First-principles data

CuInSn (P4/nmm)
functional: r2SCAN-L
remark: doubtful: it includes the strain energy of another functional's geometry
energy relative to the P42/mmc ordering: 5.302 meV per atom